Simulation summary

| Formula | System | Method | Remark | Transition-state Si–Cl bond length for the bond being broken [Å] | Imaginary frequency of the transition state (magnitude, rigid slab) [1/cm] | net adsorbate charge at the transition state from Bader analysis [e] | E_ZPE(TS) − E_ZPE(IS) [eV] |
|---|---|---|---|---|---|---|---|
| reaction SiCl4* → SiCl3* + Cl* on Si-terminated IrSi(011) (axes b < a < c) precovered with 2.5 CH2CHCH2 per nm² | surface cell area 1.57 nm² | rev-vdW-DF2 | the barrier may be too high, as the path starts above the reactants' lowest state | 2.14 | 109 | -0.34 | -0.03 |